DFT results

compound & space group & method & remark & energy of mixing from Li2InCl3 and Ag2InCl3 in the Immm structure [meV/atom] \\
\hline
Li3AgIn2Cl6 & C2 & WC & doubtful: it includes the strain energy of another functional's geometry & 7.256 \\